{"compound": "Ca2Pt6Pd2P", "space_group": "Cm, No. 8", "system": "point defect Au_Pt (8-fold site), site fraction 1/18", "method": "DFT-r2SCAN", "N(E) within ~0.4 eV of EF [states/eV per atom]": 0.451}
{"compound": "Co3Pd2Ni3", "space_group": "R3m", "system": "(11-20) surface, 6.4 Å film", "method": "EAM (force field)", "surface formation energy [J m⁻²]": 1.90}
{"compound": "Sc2AlN3", "space_group": "C2/m, No. 12", "method": "r²SCAN+D3(BJ)", "remark": "doubtful: it includes the strain energy of another functional's geometry", "E_f [eV per atom]": -1.93}
{"compound": "Mg2Cd3S3Se2(11-20) surface", "space_group": "R3m, No. 160", "system": "film thickness 6.2 Å", "method": "DFT-r2SCAN", "surface formation energy [J m⁻²]": 0.50}